DFT-PBE gives tetragonal KCu₂Se₂ in I4/mmm, no. 139 (at 1.5 gigapascals) a lattice constant a of 3.945 Å, a lattice constant c of 13.66 Å, a density of 5.064 g/cm³, a mean distance to the nearest neighbour of 2.651 Å and a mean distance from the Cu site to its 4 nearest neighbours of 2.465 Å.

DFT-PBE gives ScTaMnCo in P4mm a volume of 14.9 Å³ per atom.

DFT-PBE gives cubic SiIn in F-43m, no. 216 a volume of 28.4 Å³ per atom.

DFT-PBE predicts that tetragonal NiAuMg₂ in P4/mmm, no. 123 (under biaxial strain of +1% in the (110) plane, other dimensions fixed) has a density of states within about 0.2 eV of the Fermi level of 0.469 states/eV per atom, a mean Fermi velocity of 6.651 10⁵ m/s, an energy relative to the unstrained cell of 1.816 meV/atom and a mean in-plane stress, positive in tension of 1.685 GPa.

DFT-PBE gives hexagonal Ba₃PBi in P6₃/mmc, no. 194 a density of 5.073 g/cm³, a mean distance to the nearest neighbour of 3.247 Å, a lattice constant a of 8.164 Å, a lattice constant c of 7.393 Å and a mean distance from the P site to its 6 nearest neighbours of 3.039 Å.

In the lab, SnO2 (rutile, P42/mnm) shows a band gap of 3.6 eV (single crystal). DFT-HSE06 predicts that SnO2 in P42/nmc has a calculated band gap of 2.38 eV.

DFT-PBEsol gives orthorhombic TiTaSi₄ in Amm2, no. 38 (+1% uniaxial deformation along [010]) a density of states within about 0.2 eV of the Fermi level of 0.437 states/eV per atom, an energy relative to the unstrained cell of 0.821 meV/atom and a uniaxial stress, positive in tension of 1.955 GPa.

DFT-r2SCAN predicts that hexagonal Pt₆TiSi₂ in P-6, no. 174 has a calculated band gap of 0.00 eV.

PBE+D3(BJ) gives Si2CGe in P-4m2 (+2% biaxial strain in the (001) plane) a volume of 15.3 Å³ per atom.

PBE+D3 gives rhombohedral In₄NPAs₂ in R3m, no. 160 (remark: doubtful: it includes the strain energy of another functional's geometry) a formation energy of -0.03 eV per atom.

DFT-PBEsol gives tetragonal ZrNbCN in P4/mmm, no. 123 (biaxial ε∥ = +3.6%, (001) plane) a density of states within about 0.2 eV of the Fermi level of 0.378 states/eV per atom, a mean Fermi velocity of 7.611 10⁵ m/s, an energy relative to the unstrained cell of 61.03 meV/atom and a mean in-plane stress, positive in tension of 21.67 GPa.

DFT (LDA) gives orthorhombic Zn₃Ga in Immm, no. 71 (biaxial ε∥ = +2%, (001) plane) a calculated band gap of 0.00 eV.

DFT-PBE predicts that Mg2ZnSTe2 in P3m1 (on the lattice of Cd2ZnSTe2) has a calculated band gap of 0.52 eV.

PBE+U gives orthorhombic CaMnBO₄ in Ccc2, no. 37 a largest spin moment on one atom of 3.880 μB.

DFT-r2SCAN predicts that orthorhombic HfTaNbZrO₈ in Cmm2, no. 35 (+2% uniaxial deformation along [100]) has a lattice constant a of 6.994 Å, a lattice constant b of 6.886 Å, a lattice constant c of 6.208 Å, a density of 7.460 g/cm³, a mean distance to the nearest neighbour of 2.037 Å and a shortest distance from Ta to its first shell of neighbours of 2.010 Å.

DFT-PBEsol gives tetragonal YGaN₂ in P-4m2, no. 115 an elastic Debye temperature of 340.6 K.

rSCAN gives trigonal ScTa in P-3m1, no. 164 a calculated band gap of 0.00 eV.

r2SCAN+D3(BJ) predicts that hexagonal ordered In₀.₅Ga₀.₅S in P-6m2, no. 187 has a volume of 23.9 Å³ per atom.

DFT (LDA) predicts that GaScAl2O6 in Pmma (Pmma order with 67% unlike pairs) has a mean electron effective mass of 0.46 electron masses.

DFT-PBEsol predicts that HfV2WN2 in P4mm has a formation energy of -0.87 eV per atom.

DFT-PBEsol predicts that cubic Li₃VS₄ in P-43m, no. 215 has a density of 1.627 g/cm³, a mean distance to the nearest neighbour of 2.255 Å, a lattice constant a of 5.888 Å and a mean distance from the V site to its 4 nearest neighbours of 2.142 Å.

PBE+D3(BJ) predicts that monoclinic GaB₅N₃Sb₃ in C2, no. 5 has a hole mass (harmonic mean over directions) of 0.263 m_e.

HSE06@PBE predicts that trigonal Ge₂As₂Te₅ in P-3m1, no. 164 (biaxial ε∥ = +2%, (0001) plane) (remark: doubtful: the step to a band edge, which was taken from another method's bands, may not hold here) has a calculated smallest direct gap of 0.550 eV.

SevenNet-0 (machine-learned potential) predicts that monoclinic Ta₆Mo in C2/m, no. 12 (uniaxial [010] strain of +3%, laterally clamped) has an energy relative to the unstrained cell of 11.67 meV/atom and a uniaxial stress, positive in tension of 6.669 GPa.

PET-OMat-S (machine-learned potential) gives orthorhombic MoWO₅ in Amm2, no. 38 a lowest optical phonon at the zone centre (negative if imaginary) of 79.65 cm⁻¹.

PET-MAD-S 1.6 (machine-learned potential) gives tetragonal Ta₂W₃CN₄ in I4/mmm, no. 139 a bulk modulus of 311 GPa.

PET-OMat-S (machine-learned potential) gives trigonal ordered WS₀.₅Se₁.₅ in P-3m1, no. 164 (ordered P-3m1 structure with 5% unlike-atom pairs) (remark: doubtful: it includes the strain energy of another functional's geometry) an energy relative to the P-3m1 order with 20% unlike pairs of 0.704 meV/atom.

DFT-PBE gives Sc2TiBiO6 in R3 a net magnetic moment of 0.10 μB per atom.

MACE-MPA-0 (machine-learned potential) predicts that hexagonal CaCdPb in P-62m, no. 189 (-1% uniaxial deformation along [1-100]) has an energy relative to the unstrained cell of 0.318 meV/atom and a uniaxial stress, positive in tension of -0.363 GPa.

rSCAN gives InGa2AlP4 in Pm a hole mass (harmonic mean over directions) of 0.305 m_e.

DFT (LDA) gives orthorhombic ordered Ta₀.₅Nb₀.₅P in Imm2, no. 44 (ordered Imm2 structure with 33% unlike-atom pairs) a formation energy of -1.08 eV per atom.

DFT-PBE gives monoclinic Fe₆Co₂PtNi₃ in Pm, no. 6 (biaxial ε∥ = -1.2%, (001) plane) a calculated band gap of 0.00 eV.